Calculations on Hg2MnBa2As2O2 [I4/mmm] with DFT-r2SCAN yield a formation energy of -1.4 eV per atom. With DFT-r2SCAN, we obtain for Fe5B [Cmcm] a formation energy of -0.1 eV per atom. Calculations on CuC4N3 [Ima2] with r2SCAN+rVV10 yield a volume of 13 Å³ per atom. With r2SCAN+rVV10, we obtain for Ga2CuLa [Cmcm] a shear modulus of 48 GPa and a Young's modulus of 121 GPa. Calculations on Mg3LaAs3 [R3m] with r2SCAN+rVV10 yield a density of 4.11 g/cm³, an energy above competing phases of 25 meV/atom and a cohesive energy of 3.75 eV/atom. With DFT-HSE06, we obtain for SbSeI [Pnma] a calculated least direct gap of 2.05 eV. Calculations on NiLa2CaO6 [Cmc2_1] with r2SCAN+U yield a largest atomic moment of 1.88 μB, a magnetisation of 0.31 T, a size of the spin polarisation at Fermi level of 100 % and a lead of parallel spins over the best other order of 8 meV per magnetic atom. With r2SCAN+U, we obtain for K2Ni2Se3O9 [R3m] a largest atomic moment of 1.71 μB, a magnetisation of 0.00 T and a lead of parallel spins over the best other order of -6 meV per magnetic atom. With r2SCAN+U, we obtain for CrPbO3 [Pnma] a spin polarisation of a current along its best direction of 0.0 %, a largest altermagnetic splitting of 0.00 eV, a mean altermagnetic splitting of 0.000 eV and a lead of the best altermagnetic order over the best other of -63.5 meV per magnetic atom. With DFT-r2SCAN, we obtain for ZnTe [F-43m] a formation energy of -0.6 eV per atom. When it is measured, the formation enthalpy is -120.5 kJ/mol (zincblende, 298 K). With DFT-HSE06, we obtain for ordered HgSe0.25S0.75 [Pm] a calculated least direct gap of 2.71 eV. Calculations on Ag2BaSiTe4 [I222] with r2SCAN+rVV10 yield a shear modulus of 12.8 GPa and a Young's modulus of 33.9 GPa.